First-principles data

Re at the bcc Mo Σ13 (510)[001] symmetric tilt boundary, one impurity atom per 0.76 nm²
functional: r2SCAN
remark: not checked against measurements
solute energy at the fracture surface, left in place after cleavage, relative to substitutional solution in bulk Mo (negative = segregates): -0.06 eV